First-principles data

We ran r2SCAN+rVV10 on the reaction N2H4 → NHNH2* + H* (dissociative adsorption) on Rh(111) clean surface (A = 0.99 nm² per surface cell) (remark: not checked against measurements; r2SCAN+rVV10's magnetism here may be an artefact) and found that its E_ads before reaction (negative = bound) is -1.72 eV, its reaction energy from separated reactants to product is -1.68 eV and its best-site reaction energy, separated reactants to product (best of the sites found) is -2.19 eV.

When the reaction Si2H6(g) + Cl* → SiH3* + SiH3Cl(g) (exchange with a surface group; the two bonds swap partners) at a surface Si atom that is rebonded to a step on Si(001)-(2×1)-Cl surface with SB steps (rebonded) (A = 4.73 nm² per surface cell) is calculated with HSE06-D3(BJ)//r2SCAN+rVV10 (remark: not checked against measurements), the E_ads before reaction (negative = bound) is -0.40 eV.

We ran r2SCAN+rVV10 on the reaction CBr4(g) → CBr3* + Br* (dissociative adsorption; CBr3 goes to the As atom and Br to the Ga atom) at a threefold atom at the trench's edge and the dimer atom that it bears (bare Ga and bare As) on GaAs(001)-β2(2×4), clean (A = 2.55 nm² per surface cell) (remark: not checked against measurements) and found that its E_ads before reaction (negative = bound) is -0.76 eV and its reaction energy from separated reactants to product is -2.55 eV.

When the reaction Si2H6(g) → Si2H5* + H* (dissociative adsorption) at two neighbouring rebonded atoms at a step's foot (bare Ge and bare Ge) on otherwise H-terminated Si(001)-(2×1) with rebonded SB steps (A = 4.73 nm² per surface cell) is calculated with HSE06-D3(BJ)//r2SCAN+rVV10 (remark: not checked against measurements), the E_ads before reaction (negative = bound) is -0.64 eV and the reaction energy from separated reactants to product is -2.30 eV.

We ran RPBE//r2SCAN+rVV10 on the reaction O-HfCl3* + tBuOH → O-HfCl2(OtBu)* + HCl (co-reactant's ligand exchange; following O-H* + HfCl4 → O-HfCl3* + HCl; the grafted Hf is bonded to one O and one OH of the surface) on α-cristobalite SiO₂(101) with 4.9 single Si-OH groups per nm² (A = 1.63 nm² per surface cell) (remark: not checked against measurements) and found that its E_ads before reaction (negative = bound) is -0.05 eV, its reaction energy ΔE, separated reactants → separated products is 0.34 eV, its reaction energy at the most stable site found, from separated reactants to separated products is 0.30 eV, its product-complex energy relative to the separated reactants (products adsorbed, not yet desorbed) is 0.44 eV and its desorption energy of the gaseous product is -0.10 eV.

When the reaction CH4(g) + H* → CH3* + H2(g) (exchange with a surface group; the two bonds swap partners) at a surface Si atom on H-covered 4H-SiC(0001) (A = 0.98 nm² per surface cell) is calculated with ωB97M-V//r2SCAN+rVV10 (remark: not checked against measurements), the E_ads before reaction (negative = bound) is -0.11 eV, the reaction energy ΔE, separated reactants → separated products is 0.13 eV, the product-complex energy relative to the separated reactants (products adsorbed, not yet desorbed) is 0.09 eV and the desorption energy of the gaseous product is 0.04 eV.

We ran ωB97M-V//r2SCAN+rVV10 on the reaction O-Hf(NMe2)3* + H2O → O-Hf(NMe2)2(OH)* + HNMe2 (co-reactant's ligand exchange; following O-H* + Hf(NMe2)4 → O-Hf(NMe2)3* + HNMe2; the grafted Hf is bonded to two O of the surface) on hydroxylated monoclinic HfO₂(-111) with 2.3 terminal and 2.3 bridging OH/nm² (A = 1.31 nm² per surface cell) (remark: not checked against measurements) and found that its E_ads before reaction (negative = bound) is -1.34 eV, its reaction energy ΔE, separated reactants → separated products is -0.69 eV, its product-complex energy relative to the separated reactants (products adsorbed, not yet desorbed) is -0.94 eV and its desorption energy of the gaseous product is 0.24 eV.

We ran r2SCAN+rVV10 on the reaction PH3(g) → PH2* + H* (dissociative adsorption) at the two atoms of one dimer (bare Ge and bare Ge) on clean Ge(001)-2×1, strained by −3.0% in its plane (2.41 nm² cell) (remark: not checked against measurements) and found that its E_ads before reaction (negative = bound) is -1.05 eV and its reaction energy from separated reactants to product is -1.54 eV.

When the reaction Mo(CO)6 → Mo(CO)5* + CO* (dissociative adsorption) on Pt(111) clean surface (A = 1.07 nm² per surface cell) is calculated with r2SCAN+rVV10 (remark: not checked against measurements; its electronic state is in doubt), the E_ads before reaction (negative = bound) is -2.95 eV, the reaction energy from separated reactants to product is -3.82 eV and the best-site reaction energy, separated reactants to product (best of the sites found) is -4.06 eV.

When the reaction N-H* + SiMe(NMe2)3 → N-SiMe(NMe2)2* + HNMe2 (first ligand exchange) on β-Si₃N₄(0001) with 6.0 surface NH₂ and 6.0 surface NH species per square nanometre (A = 1.50 nm² per surface cell) is calculated with r2SCAN+rVV10 (remark: not checked against measurements), the E_ads before reaction (negative = bound) is -0.66 eV, the reaction energy ΔE, separated reactants → separated products is -0.39 eV, the product-complex energy relative to the separated reactants (products adsorbed, not yet desorbed) is -0.75 eV and the desorption energy of the gaseous product is 0.36 eV.

When the reaction MoCl5 → MoCl4* + Cl* (dissociative adsorption) on Al(111) clean surface (A = 1.10 nm² per surface cell) is calculated with r2SCAN+rVV10 (remark: not checked against measurements), the E_ads before reaction (negative = bound) is -3.82 eV, the reaction energy from separated reactants to product is -4.10 eV and the best-site reaction energy, separated reactants to product (best of the sites found) is -4.26 eV.

We ran HSE06-D3(BJ)//r2SCAN+rVV10 on the reaction N-AlMe(OiPr)* + N → N-Al(OiPr)(CH2)* + NH (hydrogen abstraction by a radical; following N-H* + AlMe2(OiPr) → N-AlMe(OiPr)* + CH4; the grafted Al is bonded to one N and one NH2 of the surface) on AlN(10-10), with one NH2 on each top Al and one H on each top N (0.93 nm² cell) (remark: not checked against measurements; no other adsorption site was searched) and found that its adsorption energy E_ads of the reactant (negative = exothermic) is -0.12 eV.

When the etch step SF4(g) → F (on 1 Ti) + SF3 (on 1 O) (SF4 breaking its S-F bond) on bare rutile TiO2(110) (1.15 nm² cell) is calculated with rev-vdW-DF2//r2SCAN+rVV10 (remark: not checked against measurements; sensitive to the slab's thickness), the E_ads before reaction (negative = bound) is -0.70 eV and the reaction energy relative to the separated reactants is -1.33 eV.

When the reaction NH3(g) → NH2* + H* (dissociative adsorption; NH2 goes to the Ga atom and H to the N atom) at two bonded surface atoms (bare Ga and bare N) on clean GaN (11-20) facet (A = 1.14 nm² per surface cell) is calculated with ωB97M-V//r2SCAN+rVV10 (remark: not checked against measurements), the E_ads before reaction (negative = bound) is -1.73 eV and the reaction energy from separated reactants to product is -1.41 eV.

We ran r2SCAN+rVV10 on the reaction Hf(NMe2)4 → Hf(NMe2)3* + NMe2* (dissociative adsorption) on bare β-Ga₂O₃(010) surface (A = 1.37 nm² per surface cell) (remark: not checked against measurements) and found that its E_ads before reaction (negative = bound) is -5.11 eV, its reaction energy from separated reactants to product is -6.59 eV and its best-site reaction energy, separated reactants to product (best of the sites found) is -6.78 eV.

When the reaction Al(CH3)3(g) → Al(CH3)2* + CH3* (dissociative adsorption; Al(CH3)2 goes to the As atom and CH3 to the Al atom) at two bonded surface atoms (bare Al and bare As) on clean AlAs (110) facet (A = 1.36 nm² per surface cell) is calculated with rev-vdW-DF2//r2SCAN+rVV10 (remark: not checked against measurements), the E_ads before reaction (negative = bound) is -1.28 eV and the reaction energy from separated reactants to product is -1.39 eV.

When the reaction O-AlMeCl* + H2O → O-AlCl(OH)* + CH4 (co-reactant's ligand exchange; following O-H* + AlMe2Cl → O-AlMeCl* + CH4; the grafted Al is bonded to one O and one OH of the surface) on OH-terminated amorphous InGaZnO₄ (6.9 OH/nm²) (A = 1.16 nm² per surface cell) is calculated with r2SCAN+rVV10 (remark: not checked against measurements; one patch of a glass that a learned potential made), the E_ads before reaction (negative = bound) is -0.95 eV.

When the ligand transfer O* + COF2 → O-COF* + F*, which hands F to a top In atom (originally bonded to 5 O) on bare bixbyite In₂O₃(111) surface (surface area of 1.78 nm² per cell) is calculated with ωB97M-V//r2SCAN+rVV10 (remark: not checked against measurements), the E_ads before reaction (negative = bound) is -1.51 eV and the reaction energy relative to the separated reactants is -1.44 eV.

When the reaction (O)2Zr(NEtMe)2* + H2O → (O)2Zr(NEtMe)(OH)* + HNEtMe (co-reactant's ligand exchange; following O-H* + Zr(NEtMe)4 → O-Zr(NEtMe)3* + HNEtMe and then O-H* + O-Zr(NEtMe)3* → (O)2Zr(NEtMe)2* + HNEtMe; the grafted Zr is bonded to four O of the surface) on hydroxylated m-ZrO₂(-111) with 4.5 bridging OH groups per nm² (A = 1.33 nm² per surface cell) is calculated with RPBE//r2SCAN+rVV10 (remark: not checked against measurements; the reference surface relaxed to a lower form), the E_ads before reaction (negative = bound) is -0.59 eV, the reaction energy ΔE, separated reactants → separated products is 0.47 eV, the reaction energy at the most stable site found, from separated reactants to separated products is -0.85 eV, the product-complex energy relative to the separated reactants (products adsorbed, not yet desorbed) is -0.45 eV and the desorption energy of the gaseous product is 0.92 eV.

We ran ωB97M-V//r2SCAN+rVV10 on the ligand transfer F* + Si(CH3)4 → CH3* + SiF(CH3)3, which hands CH3 to a top Ca atom (originally bonded to 7 F) on CaF2(111) (1.52 nm² cell) (remark: not checked against measurements) and found that its E_ads before reaction (negative = bound) is -0.34 eV, its overall reaction energy, separated reactants to separated products is 1.50 eV, its final-state energy before desorption, relative to the separated reactants is 1.00 eV and its product desorption energy is 0.50 eV.